Formula  Symmetry  Functional  Result
Sc2Ti2V3W5B8C4  Amm2  DFT-PBEsol  total magnetic moment per atom 0.0 Bohr magnetons per atom
P41212 SiO2(001) on Pnma LaBO3(101)  -  r²SCAN+rVV10  work of interfacial separation 1.98 J/m²; shortest nearest-neighbour distance across the interface 1.68 Å; interface dipole (ID) 4.66 eV
Fm-3m RbCl(100)/Pn-3m SiC2N4(100) heterointerface  -  r²SCAN+rVV10 with HSE06 band edges  valence band offset ΔEv (positive if lower in SiC2N4) -0.926 eV; conduction band offset ΔEc (positive if lower in SiC2N4) -0.197 eV
C2/m Al2O3(100) with an I4/mmm SnF4(001) overlayer  -  r²SCAN+rVV10  work of interfacial separation 0.272 J/m²; shortest nearest-neighbour distance across the interface 2.20 Å; interface dipole (ID) -0.0680 eV
F-43m CdS(100) with a Fm-3m CaSe(100) overlayer  -  r²SCAN+rVV10  work of interfacial separation 0.852 J/m²; shortest nearest-neighbour distance across the interface 2.89 Å; interface dipole (ID) -0.909 eV
Fm-3m NaCl(110) on Im-3 IrP3(110), fit 2  -  r²SCAN+rVV10  work of interfacial separation 0.781 J/m²; shortest nearest-neighbour distance across the interface 2.53 Å; interface dipole (ID) -1.16 eV
I-42d CuAlTe2(001) with a Fm-3m CaSe(100) overlayer  -  r²SCAN+rVV10  work of interfacial separation 0.239 J/m²; shortest nearest-neighbour distance across the interface 3.45 Å; interface dipole (ID) -0.307 eV
R-3m BaNiF6(10-10) on P21 HfZrO4(001) [ferroelectric hafnia (100)]  -  r²SCAN+rVV10  work of interfacial separation 1.25 J/m²; shortest nearest-neighbour distance across the interface 1.82 Å; interface dipole (ID) -0.554 eV